Task: estimate the SevenNet-l3i5 (machine-learned potential) result for rhombohedral CaBe3O8 (space group R-3).
Answer: G_H 127.2 GPa, E_Hill 363.3 GPa, stiffness matrix element C11 1002 GPa, stiffness matrix element C12 706.3 GPa, stiffness matrix element C13 783.1 GPa and stiffness matrix element C33 1085 GPa

Q: What does MACE-MPA-0 (machine-learned potential) give for trigonal GaB2AsSb2 (space group P3m1) (remark: doubtful: it relaxed to a cell whose proportions differ from the given one's by over 8%)?
A: The G_H is 25.63 GPa, the E_Hill is 69.34 GPa, the stiffness matrix element C11 is 108.5 GPa, the stiffness matrix element C12 is 48.34 GPa, the stiffness matrix element C13 is 69.87 GPa and the stiffness matrix element C33 is 125.2 GPa.

Q: What does PET-OMAD-S (machine-learned potential) give for tetragonal NaLiSc2Se4 (space group P4/mmm)?
A: The G_H is 37.73 GPa, the E_Hill is 93.90 GPa, the stiffness matrix element C11 is 122.1 GPa, the stiffness matrix element C12 is 21.47 GPa, the stiffness matrix element C13 is 22.71 GPa and the stiffness matrix element C33 is 182.3 GPa.

Q: What does PET-OMat-S (machine-learned potential) give for rhombohedral Pb3Ge2Se5 (space group R-3m)?
A: The G_H is 27.55 GPa, the E_Hill is 69.37 GPa, the stiffness matrix element C11 is 80.08 GPa, the stiffness matrix element C12 is 22.98 GPa, the stiffness matrix element C13 is 37.66 GPa and the stiffness matrix element C33 is 76.14 GPa.

Task: estimate the MEAM (force field) result for fcc lithium metal.
Answer: G_H 5.62 GPa, E_Hill 14.75 GPa, ΔE (vs. R-3m phase) -0.29 meV per atom and Poisson's ratio (Voigt–Reuss–Hill average) 0.311
When Li (Im-3m) is measured, the shear modulus is 4.22 GPa. When Li (bcc, Im-3m) is measured, the Young's modulus is 11.5 GPa and the Poisson's ratio is 0.36 (298 K).

Q: What does PET-OMAD-S (machine-learned potential) give for hexagonal WN2 (tungsten dinitride) (space group P63/mmc)?
A: The G_H is 216.7 GPa, the E_Hill is 540.0 GPa, the stiffness matrix element C11 is 559.3 GPa, the stiffness matrix element C12 is 197.8 GPa, the stiffness matrix element C13 is 204.3 GPa and the stiffness matrix element C33 is 942.3 GPa.

Task: estimate the GGA-PBEsol result for In2BP2As (space group I-4m2).
Answer: G_H 32.32 GPa, E_Hill 85.43 GPa, stiffness matrix element C11 119.2 GPa, stiffness matrix element C12 49.72 GPa, stiffness matrix element C13 61.56 GPa and stiffness matrix element C33 139.3 GPa

Q: What does GGA-PBE give for rhombohedral Na2TaNbO6 (space group R3)?
A: The G_H is 38.33 GPa, the E_Hill is 98.86 GPa, the stiffness matrix element C11 is 199.3 GPa, the stiffness matrix element C12 is 95.49 GPa and the stiffness matrix element C13 is 26.13 GPa.

Task: estimate the SevenNet-0 (machine-learned potential) result for rhombohedral Y3GaN4 (space group R-3m).
Answer: G_H 43.99 GPa, E_Hill 120.7 GPa, stiffness matrix element C11 228.7 GPa, stiffness matrix element C12 141.0 GPa, stiffness matrix element C13 102.4 GPa and stiffness matrix element C33 258.1 GPa

Task: estimate the PET-OMAD-S (machine-learned potential) result for ZrNb3Si4 (space group Pmm2).
Answer: G_H 58.48 GPa, E_Hill 155.4 GPa, Poisson's ratio (Voigt–Reuss–Hill average) 0.329, longitudinal sound velocity v_l (polycrystalline) 6.097 km/s, polycrystalline shear wave velocity 3.080 km/s and Debye temperature from elastic constants 406.0 K

Q: What does PET-OMat-S (machine-learned potential) give for trigonal TaWCN (space group P3m1)?
A: The G_H is 228.1 GPa, the E_Hill is 562.7 GPa, the stiffness matrix element C11 is 659.3 GPa, the stiffness matrix element C12 is 209.2 GPa, the stiffness matrix element C13 is 163.4 GPa and the stiffness matrix element C33 is 779.7 GPa.

Task: estimate the SevenNet-l3i5 (machine-learned potential) result for monoclinic Co2Ni2VSi3 (space group Pm).
Answer: G_H 41.46 GPa and E_Hill 115.4 GPa

Task: estimate the MACE-MPA-0 (machine-learned potential) result for ZrNbSi2 (space group Pmc21).
Answer: G_H 97.75 GPa and E_Hill 245.8 GPa

Task: estimate the SevenNet-0 (machine-learned potential) result for KAuSeO6 (space group P312).
Answer: G_H 19.53 GPa, E_Hill 52.03 GPa, stiffness matrix element C11 128.5 GPa, stiffness matrix element C12 89.92 GPa, stiffness matrix element C13 19.79 GPa and stiffness matrix element C33 47.29 GPa

Task: estimate the PET-OMat-S (machine-learned potential) result for tetragonal KMnBi (space group P4/nmm).
Answer: G_H 11.30 GPa, E_Hill 28.26 GPa, Poisson's ratio (Voigt–Reuss–Hill average) 0.251, longitudinal sound velocity v_l (polycrystalline) 2.579 km/s, polycrystalline shear wave velocity 1.488 km/s and Debye temperature from elastic constants 153.5 K

Q: What does GGA-PBE give for inverse perovskite Ba3PbO (remark: doubtful)?
A: The G_H is 25.54 GPa, the E_Hill is 61.32 GPa, the stiffness matrix element C11 is 64.21 GPa, the stiffness matrix element C12 is 19.08 GPa, the stiffness matrix element C44 is 27.74 GPa and the Poisson's ratio (Voigt–Reuss–Hill average) is 0.201.

Task: estimate the MACE-MPA-0+D3(BJ) (machine-learned potential) result for Cd4HgSe5 (space group P63mc).
Answer: G_H 11.21 GPa, E_Hill 31.00 GPa, energy measured from that of the P3m1 ordering with an unlike-pair fraction of 20% 0.075 meV per atom, Poisson's ratio (Voigt–Reuss–Hill average) 0.383, longitudinal sound velocity v_l (polycrystalline) 3.145 km/s and polycrystalline shear wave velocity 1.371 km/s

Q: What does PET-OMAD-S (machine-learned potential) give for NaLiAl2Se4 (space group P4/mmm) (on the lattice of NaLiSc2Se4)?
A: The G_H is 28.46 GPa, the E_Hill is 69.57 GPa, the stiffness matrix element C11 is 84.15 GPa, the stiffness matrix element C12 is 19.63 GPa, the stiffness matrix element C13 is 14.97 GPa and the stiffness matrix element C33 is 109.7 GPa.

Task: estimate the GGA-PBEsol result for rock-salt strontium telluride.
Answer: G_H 22.04 GPa, E_Hill 54.94 GPa, stiffness matrix element C11 87.51 GPa, stiffness matrix element C12 10.45 GPa and stiffness matrix element C44 14.89 GPa

Q: What does PET-OMat-S (machine-learned potential) give for hexagonal Ge3Sb4 (space group P63/m)?
A: The G_H is 8.61 GPa, the E_Hill is 23.23 GPa, the stiffness matrix element C11 is 31.75 GPa, the stiffness matrix element C12 is 19.69 GPa, the stiffness matrix element C13 is 21.86 GPa and the stiffness matrix element C33 is 44.40 GPa.

Q: What does GGA-PBEsol give for trigonal CdHgTe2 (space group P3m1) (remark: doubtful)?
A: The G_H is 12.75 GPa, the E_Hill is 34.71 GPa, the stiffness matrix element C11 is 60.13 GPa, the stiffness matrix element C12 is 36.55 GPa, the stiffness matrix element C13 is 27.70 GPa and the stiffness matrix element C33 is 71.69 GPa.

Task: estimate the MACE-MPA-0 (machine-learned potential) result for tetragonal AlAsO4 (aluminum arsenate) (space group I-4).
Answer: G_H 17.60 GPa, E_Hill 41.56 GPa, stiffness matrix element C11 57.25 GPa, stiffness matrix element C12 -13.10 GPa, stiffness matrix element C13 15.98 GPa and stiffness matrix element C33 47.90 GPa

Q: What does SevenNet-0+D3(BJ) (machine-learned potential) give for tetragonal HfZrGe2O8 (space group I-4m2)?
A: The G_H is 80.93 GPa, the E_Hill is 213.8 GPa, the stiffness matrix element C11 is 354.4 GPa, the stiffness matrix element C12 is 85.80 GPa, the stiffness matrix element C13 is 129.2 GPa and the stiffness matrix element C33 is 408.1 GPa.

Task: estimate the PET-OMat-S (machine-learned potential) result for GeSi3 (space group Cmcm).
Answer: G_H 56.94 GPa, E_Hill 137.9 GPa, Poisson's ratio (Voigt–Reuss–Hill average) 0.211, Vickers hardness (empirical model) 8.598 GPa, longitudinal sound velocity v_l (polycrystalline) 7.103 km/s and polycrystalline shear wave velocity 4.298 km/s

Q: What does MACE-MPA-0 (machine-learned potential) give for ThRh (space group Cmcm)?
A: The G_H is 29.09 GPa, the E_Hill is 80.54 GPa, the Poisson's ratio (Voigt–Reuss–Hill average) is 0.384, the longitudinal sound velocity v_l (polycrystalline) is 3.609 km/s, the polycrystalline shear wave velocity is 1.566 km/s and the Debye temperature from elastic constants is 184.0 K.

Task: estimate the SevenNet-0 (machine-learned potential) result for rhombohedral NaH6SO6F (space group R3).
Answer: G_H 15.25 GPa, E_Hill 41.16 GPa, stiffness matrix element C11 67.91 GPa, stiffness matrix element C12 29.61 GPa, stiffness matrix element C13 36.79 GPa and stiffness matrix element C33 68.54 GPa

Task: estimate the MACE-MPA-0 (machine-learned potential) result for Cu3Au-type PtNi3.
Answer: G_H 92.86 GPa, E_Hill 243.2 GPa, stiffness matrix element C11 292.3 GPa, stiffness matrix element C12 172.9 GPa, stiffness matrix element C44 124.9 GPa and Poisson's ratio (Voigt–Reuss–Hill average) 0.309

Task: estimate the GGA-PBEsol result for rhombohedral In4Ga3As7 (space group R3m) (remark: doubtful).
Answer: G_H 27.09 GPa, E_Hill 70.61 GPa, stiffness matrix element C11 95.77 GPa, stiffness matrix element C12 47.55 GPa, stiffness matrix element C13 33.18 GPa and stiffness matrix element C33 118.9 GPa

Q: What does optB88-vdW give for 1T-ZrSe2 (space group P-3m1) (on the lattice of SnSe2)?
A: The G_H is 23.30 GPa, the E_Hill is 56.18 GPa, the stiffness matrix element C11 is 95.83 GPa, the stiffness matrix element C12 is 16.83 GPa and the stiffness matrix element C13 is 11.62 GPa.

Task: estimate the PET-MAD-S 1.6 (machine-learned potential) result for trigonal ZrTaWC3 (space group P-3m1) (P-3m1-ordered, unlike-pair fraction 33%).
Answer: G_H 153.0 GPa, E_Hill 384.6 GPa, maximum zone-centre vibrational frequency of the computational cell 657.8 1/cm and E − E(P3m1 ordering) 6.360 meV per atom

Task: estimate the GFN1-xTB (tight binding) result for tetragonal CSi3 (space group P-4m2).
Answer: G_H 67.34 GPa, E_Hill 172.1 GPa, stiffness matrix element C11 221.6 GPa, stiffness matrix element C12 73.56 GPa, stiffness matrix element C13 94.73 GPa and stiffness matrix element C33 192.5 GPa

Q: What does PET-OMAD-S+D3(BJ) (machine-learned potential) give for monoclinic HfZrCl8 (space group P2)?
A: The G_H is 8.13 GPa and the E_Hill is 20.37 GPa.